Simulation summary

When C₅H₁₀N₂O₇P₂ (P1̄) (at 4 GPa) is calculated with HSE06+D3, the longest C bond length in the first coordination shell is 1.527 Å and the volume change is -10.50 %.
When CTe₂ (Pbcn) is calculated with HSE06+D3, the longest C bond length in the first coordination shell is 1.895 Å.
We ran hybrid DFT (HSE06) on Al₄CO₄ (Cmc2₁) (-1% uniaxial deformation along [100]) and found that its longest C bond length in the first coordination shell is 1.951 Å and its average strain perpendicular to the loading direction is 0.351 %.
When HfTi₃CN₂ (P1) (-0.8% uniaxial deformation along [100]) is calculated with DFT (r2SCAN), the longest C bond length in the first coordination shell is 2.221 Å and the average strain perpendicular to the loading direction is 0.197 %.